DFT results

LDA (VWN) gives Hf3NbO8 (No. 221) (at 3 GPa) (remark: doubtful: the average over energy may be far from the value at the Fermi level itself, and can even change the other way) a DOS within ~0.4 eV of EF of 0.324 states/eV per atom.

LDA gives ordered Hf0.5Zr0.5O2 (No. 59) (-1.6% biaxial strain in the (001) plane) an average volume per atom of 10.4 Å³ per atom.

PET-OMat-S (machine-learned potential) predicts that GePbCSn (No. 25) has a frequency of the lowest Γ-point optical mode (negative values denote imaginary frequencies) of 56.29 cm^-1.

AM05 gives B2 LaAg a DOS within ~0.2 eV of EF of 1.066 states/eV per atom and a mean carrier speed at the Fermi energy of 4.506 10⁵ m/s.

AM05 gives Ta3GeSi5 (No. 8) an average volume per atom of 14.5 Å³ per atom.

PET-OMat-S (machine-learned potential) gives Cs2MoCl3Br3 (No. 160) a ΔHf of -1.48 eV per atom.

PBE gives Pb2ZrTiO6 (P4mm) a ΔHf of -2.42 eV per atom.

PBE predicts that CdMnO2 (No. 12) has a unit-cell parameter a of 5.660 Å, a cell parameter along the b axis of 3.229 Å, a unit-cell edge length c of 5.756 Å, a mass density of 6.702 g/cm³, a mean distance to the closest neighbouring atom of 2.244 Å and a β angle of the conventional unit cell of 110.1 °.

MACE-MPA-0+D3(BJ) (machine-learned potential) gives CaSrZr2O6 (No. 123) an average volume per atom of 14.4 Å³ per atom.

PBEsol predicts that γ-La (remark: doubtful: the cell is unstable against strain in DFT) has an elastic stiffness c11 of -13.24 GPa, an elastic stiffness c12 of 49.13 GPa and an elastic stiffness c44 of 4.44 GPa. Experiment gives it a C44 of 10 GPa (bcc, bcc phase, stabilised by temperature).

PET-MAD-S 1.6 (machine-learned potential) predicts that Cd2Zn3SeTe4 (No. 44) has a bulk elastic modulus of 45 GPa.

PBEsol gives PdIr (No. 166) (+2.4% biaxial strain in the (0001) plane) a relative change in the (0001) interplanar spacing of -1.602 %.